Crystal & Space group & Functional & Result & measured \\
\hline
orthorhombic Ge$_4$Se$_3$S & Pmn2$_1$, No. 31 & r2SCAN & density 5.03 g/cm³; energy above competing phases 94 meV/atom; cohesive energy 3.42 eV/atom & - \\
Mg5SeS4 & I4/mmm & r2SCAN & density 3.00 g/cm³; energy above competing phases 13 meV/atom; cohesive energy 3.91 eV/atom & - \\
monoclinic InAsTe$_3$ & P2$_1$/c, No. 14 & r2SCAN & density 5.41 g/cm³; energy above competing phases 101 meV/atom; cohesive energy 2.54 eV/atom; states at Fermi level 0.05 per eV per atom & - \\
tetragonal BaLa$_2$ZnS$_5$ & I4/mcm, No. 140 & r2SCAN+rVV10 & density 4.93 g/cm³; energy above competing phases -24 meV/atom; cohesive energy 5.29 eV/atom & - \\
monoclinic Rb$_3$GeSe$_3$ & C2/c, No. 15 & r2SCAN+rVV10 & density 4.05 g/cm³; energy above competing phases -24 meV/atom; cohesive energy 3.27 eV/atom & - \\
trigonal BaAlGeH & P3m1, No. 156 & r2SCAN & density 4.59 g/cm³; energy above competing phases -92 meV/atom; cohesive energy 3.60 eV/atom & - \\
BaIn2 & Imma & r2SCAN & density 6.23 g/cm³; energy above competing phases -74 meV/atom; cohesive energy 2.93 eV/atom; states at Fermi level 0.19 per eV per atom & - \\
HfTi3N4 & Cmmm & r2SCAN & density 7.80 g/cm³; energy above competing phases 31 meV/atom; cohesive energy 6.85 eV/atom; states at Fermi level 0.41 per eV per atom & - \\
triclinic PdHf$_7$Zr$_8$O$_{32}$ & P1, No. 1 & r2SCAN & density 7.96 g/cm³; energy above competing phases 38 meV/atom; cohesive energy 7.38 eV/atom & - \\
LiYF4 & I41/a & r2SCAN+rVV10 & density 4.05 g/cm³; energy above competing phases 2 meV/atom; cohesive energy 5.68 eV/atom & density 3.99 g/cm³ (tetragonal, single crystal, undoped) \\
monoclinic Ta$_5$NbC$_4$ & C2/m, No. 12 & PBEsol & density 13.71 g/cm³; energy above competing phases 71 meV/atom; states at Fermi level 0.24 per eV per atom & - \\
Ca4Ta6O19 & I23 & r2SCAN & density 6.49 g/cm³; energy above competing phases 117 meV/atom; cohesive energy 6.98 eV/atom & - \\
Sb3AsS6 & R3m & r2SCAN+rVV10 & density 4.51 g/cm³; energy above competing phases 98 meV/atom; cohesive energy 3.17 eV/atom & - \\
rhombohedral Cd$_2$FeSbO$_6$ & R3, No. 146 & r2SCAN+U & density 6.69 g/cm³; energy above competing phases -3 meV/atom & - \\
M-type barium hexagallate & - & r2SCAN & density 6.33 g/cm³; cohesive energy 4.99 eV/atom & - \\
hexagonal La$_3$HfBi$_5$ & P6$_3$/mcm, No. 193 & r2SCAN & density 9.85 g/cm³; energy above competing phases -32 meV/atom; cohesive energy 4.25 eV/atom; states at Fermi level 0.33 per eV per atom & - \\
orthorhombic YSnGe & Cmcm, No. 63 & r2SCAN & density 6.49 g/cm³; energy above competing phases -8 meV/atom; cohesive energy 4.42 eV/atom; states at Fermi level 0.40 per eV per atom & - \\
orthorhombic Mg$_2$SnGeN$_4$ & Pmn2$_1$, No. 31 & r2SCAN & density 4.82 g/cm³; energy above competing phases 19 meV/atom; cohesive energy 4.31 eV/atom & - \\
zinc-blende beryllium sulphide & - & r2SCAN+rVV10 & density 2.37 g/cm³; energy above competing phases -1241 meV/atom; cohesive energy 4.71 eV/atom & density 2.36 g/cm³ (ZnS type), cohesive energy 824 kJ/mol (heats of formation) \\
monoclinic Hf$_4$Co$_2$Cd$_5$ & P2/m, No. 10 & BEEF-vdW & density 10.39 g/cm³; energy above competing phases 27 meV/atom; states at Fermi level 0.61 per eV per atom & - \\
hexagonal Er$_5$Ge$_3$N & P6$_3$/mcm, No. 193 & r2SCAN & density 9.47 g/cm³; energy above competing phases 12 meV/atom; states at Fermi level 0.10 per eV per atom & - \\
tetragonal Hg$_3$ZnS$_4$ & I$\bar{4}$2m, No. 121 & r2SCAN+rVV10 & density 6.93 g/cm³; energy above competing phases 37 meV/atom; cohesive energy 2.41 eV/atom & - \\
rhombohedral Zr$_5$As$_2$Te$_4$ & R$\bar{3}$m, No. 166 & r2SCAN+rVV10 & density 6.91 g/cm³; energy above competing phases 12 meV/atom; cohesive energy 5.35 eV/atom; states at Fermi level 0.28 per eV per atom & - \\
orthorhombic MgZr$_2$O$_5$ & Cmcm, No. 63 & r2SCAN & density 4.42 g/cm³; energy above competing phases 56 meV/atom; cohesive energy 6.90 eV/atom & - \\